monoclinic HfO2 (P21/c), interstitial B, net spin 1 μB at charge +2 and 0 μB at charge +1, in a metastable form at charge +2
functional: HSE06 hybrid DFT
remark: one charge is never the lowest (negative U); such barriers missed their lab check, and real ones can be far lower
classical capture barrier from the configuration-coordinate curves (electron capture at charge +2): 0.40 eV
Marcus capture barrier (electron capture at charge +2): 0.30 eV